Computed values

Formula; Symmetry; Functional; Energy relative to the R-3m order [meV/atom]
tetragonal RhCo; P4/mmm, #123; MACE-MPA-0 (machine-learned potential); -13.73
L10 AuAg; P4/mmm, #123; EAM (force field); 10.98
ScGaN2; Imma; PBEsol; 27.55
cubic Ag₂ClBr; Fd-3m, #227; PBE; 0.025